Calculated properties

Q: What does GFN1-xTB (tight binding) give for In<sub>4</sub>NP<sub>2</sub>As in I-42m, no. 121 (remark: doubtful: a label or description may not fit the structure that was computed)?
A: The total energy with respect to the Pmm2 configuration with 29% unlike-atom pairs is 1.660 meV/atom.